Computed values

silicon-doped tetragonal HfO₂ (space group P42/nmc) with clustered, neighbouring dopants occupying 12.5% of the cation sites, stress-free, Hf28Si4O64 cell; r2SCAN+rVV10 (remark: the tetragonal cell is distorted, and is tetragonal only on average); Q_Bader(Si), mean 3.32 e; Q_Bader(Hf), mean 2.74 e; Q_Bader(O), mean -1.40 e
antipolar orthorhombic (Pbca) ZrO2 with Si on 6.25% of the cation sites, clamped to the polar phase's (111) plane at -3% biaxial strain, in its own lowest orientation, one quasi-random Zr30Si2O64 cell; r2SCAN+rVV10; Q_Bader(Si), mean 3.29 e; Q_Bader(Zr), mean 2.68 e; Q_Bader(O), mean -1.36 e
HfO₂:Si (P21/c monoclinic, Si on 6.25% of cation sites) with the dopants filling neighbouring cation layers in turn, the layers normal to the b axis of the polar phase, stress-free, Hf30Si2O64 cell; r2SCAN+rVV10; Q_Bader(Si), mean 3.29 e; Q_Bader(Hf), mean 2.72 e; Q_Bader(O), mean -1.38 e
t-HfO₂ (space group P42/nmc) with 6.25% Si on cation sites and 1.56% uncompensated V_O per O site, stress-free, one quasi-random Hf30Si2O63 cell; r2SCAN+rVV10 (remark: the tetragonal cell is distorted, and is tetragonal only on average); Q_Bader(Si), mean 3.31 e; Q_Bader(Hf), mean 2.70 e; Q_Bader(O), mean -1.39 e
tetragonal Hf₀.₅Zr₀.₅O₂:Si (P42/nmc, Si at 12.5% of cations), stress-free, one quasi-random Hf14Zr14Si4O64 cell; r2SCAN+rVV10 (remark: the tetragonal cell is distorted, and is tetragonal only on average); Q_Bader(Si), mean 3.31 e; Q_Bader(Hf), mean 2.74 e; Q_Bader(Zr), mean 2.70 e; Q_Bader(O), mean -1.40 e
random diamond-cubic Si0.833Ge0.167 alloy; r2SCAN; ⟨q_Bader(Si)⟩ 0.06 e; ⟨q_Bader(Ge)⟩ -0.32 e
silicon-doped Hf₀.₅Zr₀.₅O₂, antipolar orthorhombic phase (Pbca), dopant concentration 9.38% of cation sites, stress-free, one quasi-random Zr15Hf14Si3O64 cell; r2SCAN+rVV10; Q_Bader(Si), mean 3.28 e; Q_Bader(Hf), mean 2.73 e; Q_Bader(Zr), mean 2.69 e; Q_Bader(O), mean -1.38 e
Si-substituted Hf₀.₅Zr₀.₅O₂ (monoclinic, P21/c) with a Si cation fraction of 6.25%, clamped to the polar phase's (111) plane at +3% biaxial strain, in its own lowest orientation, one quasi-random Hf15Zr15Si2O64 cell; r2SCAN+rVV10; Q_Bader(Si), mean 3.28 e; Q_Bader(Hf), mean 2.72 e; Q_Bader(Zr), mean 2.68 e; Q_Bader(O), mean -1.37 e
polar o-ZrO₂ co-doped on the cation sublattice with Si (6.25%) and Ce (6.25%), stress-free, one quasi-random Zr28Si2Ce2O64 cell; r2SCAN+rVV10; Q_Bader(Si), mean 3.27 e; Q_Bader(Zr), mean 2.69 e; Q_Bader(Ce), mean 2.41 e; Q_Bader(O), mean -1.35 e
non-polar orthorhombic (Pbcn) Hf0.5Zr0.5O2 with Si on 3.12% of the cation sites, stress-free, one quasi-random Zr16Hf15SiO64 cell; r2SCAN+rVV10; Q_Bader(Si), mean 3.31 e; Q_Bader(Hf), mean 2.74 e; Q_Bader(Zr), mean 2.70 e; Q_Bader(O), mean -1.37 e
Pbcn-phase HfO₂ with Si substituting 6.25% of the cations, stress-free, one quasi-random Hf30Si2O64 cell; r2SCAN+rVV10; Q_Bader(Si), mean 3.31 e; Q_Bader(Hf), mean 2.74 e; Q_Bader(O), mean -1.39 e
Pbcn-phase HfO₂ with Si substituting 3.12% of the cations, stress-free, one quasi-random Hf31SiO64 cell; r2SCAN+rVV10; Q_Bader(Si), mean 3.30 e; Q_Bader(Hf), mean 2.74 e; Q_Bader(O), mean -1.38 e